Computed values

S on the F site in SrCuSF (space group P4/nmm) was studied in r²SCAN with HSE06 band edges (remark: further charges may be stable), where its ZPL position for electron capture by a center of charge 0 equals 2.56 eV. The (110) face of ZnTa₂N₄ (space group Fd-3m) (half a layer of Ta termination above N) was studied in r2SCAN, where its surface energy γ equals 1.9 J m-2.